Calculated properties

| formula | symmetry | system | method | remark | result |
|---|---|---|---|---|---|
| rock-salt MgO(100) deposited on cubic BaSnO3(100) | - | - | r²SCAN+rVV10 | - | work of separation 2.32 J/m²; shortest distance across 2.12 Å; interface dipole -0.522 eV |
| rhombohedral RhF3(01-12) contacted by fcc Pt(111) | - | - | r²SCAN+rVV10 with HSE06 band edges | this method failed a lab check: a barrier's change between two metals on one substrate | electron barrier 1.52 eV; hole barrier 1.68 eV |
| orthorhombic NaAlF4(010) deposited on ferroelectric orthorhombic ZrO2(110) | - | - | r²SCAN+rVV10 | - | work of separation 1.35 J/m²; shortest distance across 2.16 Å; interface dipole -1.04 eV |
| Fe11Co7Al2 | P4/mmm | - | r2SCAN meta-GGA | the magnetic order is undecided | largest atomic moment 3.02 μB; magnetisation 2.05 T; size of the spin polarisation at Fermi level 17 %; lead of parallel spins over the best other order 4 meV per magnetic atom |
| hexagonal K3Sb(0001)/cubic Xe(100) heterostructure | - | - | r²SCAN+rVV10 with HSE06 band edges | - | valence offset (film less substrate) 5.54 eV; conduction offset (film less substrate) -0.560 eV |
| P63/mmc SrIn2P2(0001) on I41/amd LuVO4(100) | - | - | r²SCAN+rVV10 with HSE06 band edges | - | valence offset (film less substrate) 3.16 eV; conduction offset (film less substrate) -0.264 eV |
| Fm-3m SnTe(100) on Fm-3m CaTe(100) | - | - | r²SCAN+rVV10 with HSE06 band edges | - | valence offset (film less substrate) 1.11 eV; conduction offset (film less substrate) -0.660 eV |
| orthorhombic SrGd2O4(001) deposited on tetragonal SnO2(110) | - | - | r²SCAN+rVV10 | - | work of separation 1.15 J/m²; shortest distance across 2.04 Å; interface dipole -0.623 eV |
| half-Heusler HoAuSn(100) deposited on orthorhombic SrZnO2(101) | - | - | r²SCAN+rVV10 | - | work of separation 1.26 J/m²; shortest distance across 2.16 Å; interface dipole 1.79 eV |
| Zr6In2N | Fm-3m | - | r2SCAN meta-GGA | the crystal is unstable | energy given off on taking up solid Mg 0.17 eV per Mg atom |
| cubic Cu3NbSe4(100)/tetragonal LaOBr(001) heterostructure | - | - | r²SCAN+rVV10 with HSE06 band edges | - | valence offset (film less substrate) 2.25 eV; conduction offset (film less substrate) -0.626 eV |
| trigonal MgBr2(0001)/hexagonal MoSe2(0001) heterostructure | - | - | r²SCAN+rVV10 with HSE06 band edges | - | valence offset (film less substrate) -2.54 eV; conduction offset (film less substrate) 1.51 eV |
| I41/amd LuVO4(100) on I41/amd ThSiO4(100) | - | - | r²SCAN+rVV10 with HSE06 band edges | - | valence offset (film less substrate) -0.0655 eV; conduction offset (film less substrate) -2.45 eV |
| SrZrO3/AgNbO3 on PrScO3(001) | - | - | a dielectric-dependent hybrid with spin–orbit coupling | this method failed a lab check: barrier for electrons | electron barrier from the first layer into the second -2.31 eV |
| cubic GaP(110) deposited on pyrochlore La2Zr2O7(110) | - | - | r²SCAN+rVV10 | - | work of separation 0.888 J/m²; shortest distance across 1.92 Å; interface dipole 1.79 eV |
| Ca(111) on TaN-ended Ta2N(11−21) (ε-Fe2N structure) | - | - | r²SCAN+rVV10 | - | work of separation 2.07 J/m²; work of adhesion (at most twice the metal's surface energy) 1.12 J/m²; contact angle 0 degrees; spacing 2.57 Å |
| GaN/AlxGa1−xN (x = 0.75) interface, strained to Al0.3125Ga0.6875N (0001) | - | - | HSE06 with spin–orbit coupling | this method failed a lab check: barrier for holes | hole barrier from the first layer into the second 0.526 eV |
| cubic Si(110) deposited on perovskite YScO3(100) | - | - | r²SCAN+rVV10 | - | work of separation 1.54 J/m²; shortest distance across 1.75 Å; interface dipole 2.81 eV |
| F-43m CdTe(110) on Ibam Ba2ZnAs2(010) | - | - | r²SCAN+rVV10 with HSE06 band edges | - | valence offset (film less substrate) -0.747 eV; conduction offset (film less substrate) -0.572 eV |
| Fm-3m KI(100) on P42/mmc PtS(101) | - | - | r²SCAN+rVV10 | - | work of separation 0.564 J/m²; shortest distance across 2.80 Å; interface dipole -1.90 eV |
| SiO2 | Pna21 | partner: Ag(001) | r²SCAN+rVV10 | - | work of adhesion to Ag(001) by r2SCAN+rVV10 1.58 J/m²; wetting ratio with Ag(001) by r2SCAN+rVV10 0.62; energy of the interface with Ag(001) by r2SCAN+rVV10 2.04 J/m² |
| HfN(100)–1L-ZrSe3 interface | - | - | r²SCAN+rVV10 | the sheet didn't stay whole | unrelaxed work of separation 2.53 J/m²; spacing 2.74 Å; work function of the contact 2.33 eV; change of vacuum level on adding the sheet 2.87 eV |
| cubic SrTiO3(100)/tetragonal Ga2AsP(001) [zincblende (100)] heterostructure, lattice match 3 | - | - | r²SCAN+rVV10 with HSE06 band edges | - | valence offset (film less substrate) -2.42 eV; conduction offset (film less substrate) -0.845 eV |
| In0.5625Al0.4375As/In0.5Ga0.5Sb on GaSb(110) | - | - | HSE06 with spin–orbit coupling | - | electron barrier from the first layer into the second 0.573 eV; hole barrier from the first layer into the second -0.868 eV; calculated first layer's gap 0.687 eV; calculated second layer's gap 0.392 eV |